At the PBE+D3(BJ) level, a cadmium atom occupying an indium lattice site (site 4 of 4) in In$_{2}$GaP$_{2}$As in No. 156 (substitution level 1/12) (remark: doubtful: it includes the strain energy of another functional's geometry) shows a substitution energy of 0.89 eV.

At the PET-MAD-S 1.6 (machine-learned potential) level, a hydrogen atom occupying a nitrogen lattice site in delta′-Ti$_{2}$N in No. 141 (substitution level 1/10) shows a substitution energy of 4.19 eV.

At the r2SCAN+rVV10 level, As substituting for Te (site 3 of 7) in Mo4SeTe7 in P3m1 (1 in 21) shows a substitution energy of 0.66 eV.

At the PET-MAD-S 1.6 (machine-learned potential) level, a tin atom occupying an indium lattice site in ordered In$_{0.25}$Ga$_{0.75}$Te in No. 156 (substitution level 1/4) (remark: doubtful: it includes the strain energy of another functional's geometry) shows a substitution energy of 1.00 eV.

According to MACE-MPA-0 (machine-learned potential), a hafnium atom occupying a zirconium lattice site in ZrNi$_{4}$Zn in No. 216 (substitution level 1/4) has a substitution energy of -0.13 eV.

At the r2SCAN+rVV10 level, a phosphorus atom occupying a selenium lattice site (site 4 of 7) in ordered SnS$_{0.25}$Se$_{1.75}$ in No. 6 (substitution level 1/14) (remark: doubtful: it includes the strain energy of another functional's geometry) shows a substitution energy of 2.10 eV.

At the rVV10 level, a chlorine atom occupying a tellurium lattice site (site 5 of 7) in ordered W$_{0.25}$Mo$_{0.75}$Se$_{0.25}$Te$_{1.75}$ in No. 156 (substitution level 1/28) shows a substitution energy of -0.36 eV.

At the PBE level, a gallium atom occupying a tin lattice site in ordered Sn$_{0.125}$Ge$_{0.75}$Si$_{0.125}$ in No. 156 (substitution level 1/4) (remark: doubtful: it includes the strain energy of another functional's geometry) shows a substitution energy of -0.42 eV.

According to PBE, a boron atom occupying a carbon lattice site (site 4 of 5) in ordered Sn$_{0.2}$Si$_{0.8}$C in No. 156 (substitution level 1/15) has a substitution energy of 1.56 eV.

At the PBE level, Ge substituting for Mn in a sheet of MnBi2Te4 (1 in 4) (remark: doubtful) shows a substitution energy of -0.13 eV.

At the PBEsol level, Si substituting for P in B2NP in P3m1 (1 in 9) shows a substitution energy of 1.50 eV.

At the PBE level, an aluminum atom occupying a silicon lattice site (site 2 of 2) in WSiC$_{2}$ in No. 156 (substitution level 1/8) shows a substitution energy of 0.49 eV.

According to PET-OMat-S (machine-learned potential), a tin atom occupying a gallium lattice site in MnGa$_{4}$ in No. 166 (substitution level 1/24) has a substitution energy of 0.76 eV.

According to r²SCAN, Sb substituting for Si in Ge3Si3N8 in P-6 (1 in 6) (remark: doubtful) has a substitution energy of 6.72 eV.

At the PBEsol level, a silver substitutional in fcc In (substitution level 1/27) shows a substitution energy of 0.28 eV.

At the PET-OMat-S (machine-learned potential) level, an yttrium atom occupying a lanthanum lattice site in LaTiNO$_{2}$ in No. 24 (substitution level 1/6) shows a substitution energy of 0.20 eV.

According to PBE+D3(BJ), a nitrogen atom occupying a sulfur lattice site (site 2 of 3) in TiS$_{3}$ in No. 11 (substitution level 1/24) (remark: doubtful) has a substitution energy of 2.74 eV.

According to LDA, a bromine atom occupying a tellurium lattice site (next to 6 Ge) in Sc$_{2}$Ge$_{2}$Te$_{5}$ in No. 164 (substitution level 1/20) (remark: doubtful: it includes the strain energy of another functional's geometry) has a substitution energy of 0.15 eV.

According to PET-OMat-S (machine-learned potential), Mg substituting for Zn in ZnAl2 in P-3m1 (under -3% of biaxial strain in the (0001) plane ({111} on the underlying cubic axes), 1 in 9) has a substitution energy of 0.01 eV.

According to LAK, a phosphorus atom occupying a carbon lattice site (site 3 of 5) in TaSi$_{4}$C$_{5}$ in No. 156 (substitution level 1/20) (remark: doubtful: it includes the strain energy of another functional's geometry) has a substitution energy of 0.08 eV.

At the LDA level, B substituting for Si in stishovite (SiO2) in P42/mnm (1 in 8) (remark: doubtful: it includes the strain energy of another functional's geometry) shows a substitution energy of 5.40 eV.

At the PW91 level, an indium atom occupying a tin lattice site in ilmenite MgSnO$_{3}$ (substitution level 1/8) (remark: doubtful: it includes the strain energy of another functional's geometry) shows a substitution energy of 2.54 eV.

According to PBEsol, Sb substituting for Si (site 3 of 5) in Sn2Ge5Si5 in Pm (1 in 10) (remark: doubtful) has a substitution energy of 0.48 eV.

According to PET-OMat-S (machine-learned potential), a silicon atom occupying an antimony lattice site (next to 3 S and 3 Te) in GeSb$_{2}$S$_{2}$Te$_{2}$ in No. 160 (substitution level 1/8) (remark: doubtful: it includes the strain energy of another functional's geometry) has a substitution energy of -0.08 eV.